First-principles data

With r2SCAN, we obtain for Sn3PbSe2Te2 in Imm2 a mass density of 6.580 g/cc, an avg. NN distance rNN of 2.959 angstrom, a cell parameter a of 6.250 angstrom, a unit-cell parameter b of 6.270 angstrom, a c-axis lattice parameter of 12.57 angstrom and a mean interatomic distance between lead and its 6 nearest neighbouring atoms of 3.166 angstrom.
With r2SCAN, we obtain for CsRbNbCl4Br2 in I-4m2, no. 119 a mass density of 3.614 g/cc, an avg. NN distance rNN of 2.734 angstrom, a cell parameter a of 7.370 angstrom, a c-axis lattice parameter of 10.37 angstrom, a mean interatomic distance between rubidium and its 12 nearest neighbouring atoms of 3.682 angstrom and a mean interatomic distance between cesium and its 12 nearest neighbouring atoms of 3.682 angstrom.
Calculations on MnCu2Ga3 in P4/mmm, no. 123 with PBEsol yield a mass density of 8.314 g/cc, an avg. NN distance rNN of 2.617 angstrom and a mean interatomic distance between manganese and its 8 nearest neighbouring atoms of 2.597 angstrom.
Calculations on ordered Ba0.5Sr1.5CuAsO in Pm, no. 6 with HSE06 yield a mass density of 5.315 g/cc, an avg. NN distance rNN of 2.323 angstrom, a cell parameter a of 6.761 angstrom, a unit-cell parameter b of 4.096 angstrom, a c-axis lattice parameter of 8.408 angstrom and a lattice angle β of the conventional cell of 107.9 deg.
With r2SCAN, we obtain for HfV in Pm-3m, no. 221 a mass density of 10.17 g/cc, an avg. NN distance rNN of 2.897 angstrom, a mean interatomic distance between vanadium and its 8 nearest neighbouring atoms of 2.897 angstrom and a mean interatomic distance between hafnium and its 8 nearest neighbouring atoms of 2.897 angstrom.
Calculations on KNaO in P3m1, no. 156 with PBEsol yield a mass density of 2.166 g/cc, an avg. NN distance rNN of 2.402 angstrom, a mean interatomic distance between sodium and its 3 nearest neighbouring atoms of 2.292 angstrom and a mean interatomic distance between potassium and its 3 nearest neighbouring atoms of 2.623 angstrom.
Calculations on Cu2MoWO7 in P-1, no. 2 with r2SCAN yield a mass density of 6.443 g/cc, an avg. NN distance rNN of 1.821 angstrom, a cell parameter a of 6.055 angstrom, a unit-cell parameter b of 7.090 angstrom, a c-axis lattice parameter of 7.210 angstrom and a mean interatomic distance between molybdenum and its 4 nearest neighbouring atoms of 1.866 angstrom.
Calculations on Na3Sr3AsSb2 in P-62m, no. 189 with HSE06 yield a mass density of 3.935 g/cc, an avg. NN distance rNN of 3.160 angstrom, a cell parameter a of 8.144 angstrom, a c-axis lattice parameter of 4.777 angstrom and a mean interatomic distance between strontium and its 11 nearest neighbouring atoms of 3.595 angstrom.
Calculations on ordered Sr0.25Ca1.75NH in R3m, no. 160 with r2SCAN yield a mass density of 2.697 g/cc, an avg. NN distance rNN of 2.465 angstrom, a cell parameter a of 7.213 angstrom, a c-axis lattice parameter of 17.56 angstrom, a mean interatomic distance between strontium and its 6 nearest neighbouring atoms of 2.601 angstrom and a mean interatomic distance between calcium and its 6 nearest neighbouring atoms of 2.544 angstrom.
With r2SCAN, we obtain for Y5BiSc2O12 in P1 a mass density of 5.395 g/cc, an avg. NN distance rNN of 2.157 angstrom, a cell parameter a of 6.601 angstrom, a unit-cell parameter b of 6.609 angstrom, a c-axis lattice parameter of 6.613 angstrom and a mean interatomic distance between yttrium and its 6 nearest neighbouring atoms of 2.289 angstrom.
Calculations on Y6Sn3N2 in I4/mmm, no. 139 with r2SCAN yield a mass density of 5.570 g/cc, an avg. NN distance rNN of 2.559 angstrom, a cell parameter a of 4.694 angstrom, a c-axis lattice parameter of 24.83 angstrom and an average Y nearest-neighbor distance of 2.342 angstrom.
With r2SCAN, we obtain for Al5NP4 in Imm2, no. 44 a mass density of 2.515 g/cc, an avg. NN distance rNN of 2.184 angstrom, a cell parameter a of 3.703 angstrom, a unit-cell parameter b of 18.75 angstrom, a c-axis lattice parameter of 5.189 angstrom and an average Al nearest-neighbor distance of 2.118 angstrom.
With r2SCAN, we obtain for Cu2ICl in P-4m2 a mass density of 5.193 g/cc, an avg. NN distance rNN of 2.423 angstrom, a mean interatomic distance between iodine and its 4 nearest neighbouring atoms of 2.575 angstrom and a mean interatomic distance between chlorine and its 4 nearest neighbouring atoms of 2.372 angstrom.
Calculations on TiVNi2Si3Ge in C2/m, no. 12 with r2SCAN yield a mass density of 6.184 g/cc, an avg. NN distance rNN of 2.517 angstrom, a cell parameter a of 6.920 angstrom, a unit-cell parameter b of 7.315 angstrom, a c-axis lattice parameter of 5.240 angstrom and a lattice angle β of the conventional cell of 130.9 deg.
With HSE06, we obtain for K2ZrCl4Br2 in I4/m a mass density of 2.733 g/cc, an avg. NN distance rNN of 2.688 angstrom, a cell parameter a of 7.299 angstrom, a c-axis lattice parameter of 10.74 angstrom and a mean interatomic distance between potassium and its 12 nearest neighbouring atoms of 3.725 angstrom.
With r2SCAN, we obtain for Mn2Co8Al5In in P2/m a mass density of 7.240 g/cc, an avg. NN distance rNN of 2.441 angstrom, a cell parameter a of 7.055 angstrom, a unit-cell parameter b of 4.050 angstrom, a c-axis lattice parameter of 7.082 angstrom and a lattice angle β of the conventional cell of 109.6 deg.
Calculations on Sc4Ti4SiGe3 in I4mm with r2SCAN yield a mass density of 4.628 g/cc, an avg. NN distance rNN of 2.746 angstrom, a cell parameter a of 5.516 angstrom, a c-axis lattice parameter of 14.56 angstrom, a mean interatomic distance between silicon and its 9 nearest neighbouring atoms of 2.774 angstrom and a mean interatomic distance between germanium and its 9 nearest neighbouring atoms of 2.789 angstrom.
Calculations on BaCa3Au2O4Cl2 in Pm with HSE06 yield a mass density of 5.258 g/cc, an avg. NN distance rNN of 2.271 angstrom, a cell parameter a of 6.782 angstrom, a unit-cell parameter b of 3.873 angstrom, a c-axis lattice parameter of 9.715 angstrom and a lattice angle β of the conventional cell of 103.3 deg.
Calculations on GaMgBi2 in P4/mmm, no. 123 with r2SCAN yield a mass density of 8.097 g/cc, an avg. NN distance rNN of 3.294 angstrom, a mean interatomic distance between bismuth and its 12 nearest neighbouring atoms of 3.341 angstrom and a mean interatomic distance between magnesium and its 12 nearest neighbouring atoms of 3.341 angstrom.
With PBEsol, we obtain for ordered Mg0.5Hg0.25Zn0.25Se0.5S0.5 in C2, no. 5 a mass density of 4.649 g/cc, an avg. NN distance rNN of 2.417 angstrom, a cell parameter a of 12.74 angstrom, a unit-cell parameter b of 5.806 angstrom, a c-axis lattice parameter of 5.798 angstrom and a lattice angle β of the conventional cell of 116.7 deg.
With r2SCAN, we obtain for BaGa2Te4 in Cccm, no. 66 a mass density of 5.180 g/cc, an avg. NN distance rNN of 2.774 angstrom, a cell parameter a of 6.791 angstrom, a unit-cell parameter b of 12.16 angstrom, a c-axis lattice parameter of 12.22 angstrom and a mean interatomic distance between barium and its 8 nearest neighbouring atoms of 3.620 angstrom.
With r2SCAN, we obtain for ordered Ba2SiTe2.5S1.5 in P1, no. 1 a mass density of 4.461 g/cc, an avg. NN distance rNN of 2.549 angstrom, a cell parameter a of 6.991 angstrom, a unit-cell parameter b of 7.040 angstrom, a c-axis lattice parameter of 10.88 angstrom and an average S nearest-neighbor distance of 2.126 angstrom.
With PBEsol, we obtain for ordered CdSe0.5S0.5 in P-4m2, no. 115 a mass density of 5.268 g/cc, an avg. NN distance rNN of 2.561 angstrom, a mean interatomic distance between sulfur and its 4 nearest neighbouring atoms of 2.540 angstrom and a mean interatomic distance between selenium and its 4 nearest neighbouring atoms of 2.623 angstrom.
With r2SCAN, we obtain for Zn2HgBiI3 in Pm, no. 6 a mass density of 5.703 g/cc, an avg. NN distance rNN of 2.668 angstrom, a cell parameter a of 7.391 angstrom, a unit-cell parameter b of 4.595 angstrom, a c-axis lattice parameter of 7.906 angstrom and a lattice angle β of the conventional cell of 92.58 deg.
With PBEsol, we obtain for ordered Sr0.5Ca0.5SiN in P21/m, no. 11 a mass density of 3.615 g/cc, an avg. NN distance rNN of 1.958 angstrom, a cell parameter a of 7.126 angstrom, a unit-cell parameter b of 3.770 angstrom, a c-axis lattice parameter of 7.302 angstrom and a lattice angle β of the conventional cell of 97.08 deg.
With HSE06, we obtain for Pb2InGa3O8 in R-3m a mass density of 7.805 g/cc, an avg. NN distance rNN of 2.072 angstrom, a cell parameter a of 6.163 angstrom, a c-axis lattice parameter of 16.81 angstrom, a mean interatomic distance between indium and its 6 nearest neighbouring atoms of 2.235 angstrom and a mean interatomic distance between gallium and its 6 nearest neighbouring atoms of 2.035 angstrom.
Calculations on Hf3ZrTi2Ge3 in Amm2, no. 38 with r2SCAN yield a mass density of 9.440 g/cc, an avg. NN distance rNN of 2.687 angstrom, a cell parameter a of 3.712 angstrom, a unit-cell parameter b of 12.37 angstrom, a c-axis lattice parameter of 7.206 angstrom and a mean interatomic distance between titanium and its 4 nearest neighbouring atoms of 2.632 angstrom.
With HSE06, we obtain for ordered Bi3O4I0.5Cl0.5 in I4/mmm, no. 139 a mass density of 8.638 g/cc, an avg. NN distance rNN of 2.420 angstrom, a cell parameter a of 5.580 angstrom, a c-axis lattice parameter of 19.07 angstrom, a mean interatomic distance between iodine and its 20 nearest neighbouring atoms of 3.746 angstrom and a mean interatomic distance between chlorine and its 20 nearest neighbouring atoms of 3.731 angstrom.
Calculations on BiLaO3 in R3c, no. 161 with HSE06 yield a mass density of 7.447 g/cc, an avg. NN distance rNN of 2.206 angstrom, a cell parameter a of 6.341 angstrom, a c-axis lattice parameter of 15.21 angstrom and a mean interatomic distance between lanthanum and its 6 nearest neighbouring atoms of 2.440 angstrom.
With r2SCAN, we obtain for Ba10As3P3 in Amm2 a mass density of 4.757 g/cc, an avg. NN distance rNN of 3.285 angstrom, a cell parameter a of 7.726 angstrom, a unit-cell parameter b of 16.27 angstrom, a c-axis lattice parameter of 9.388 angstrom and a mean interatomic distance between arsenic and its 7 nearest neighbouring atoms of 3.395 angstrom.
Calculations on MnReAu2Ga4 in C2/m, no. 12 with PBEsol yield a mass density of 12.14 g/cc, an avg. NN distance rNN of 2.561 angstrom, a cell parameter a of 12.97 angstrom, a unit-cell parameter b of 5.673 angstrom, a c-axis lattice parameter of 9.366 angstrom and a lattice angle β of the conventional cell of 133.5 deg.
With PBEsol, we obtain for ordered Mg0.5Zn0.5Se in Cm, no. 8 a mass density of 4.242 g/cc, an avg. NN distance rNN of 2.475 angstrom, a cell parameter a of 13.56 angstrom, a unit-cell parameter b of 4.080 angstrom, a c-axis lattice parameter of 7.113 angstrom and a lattice angle β of the conventional cell of 99.81 deg.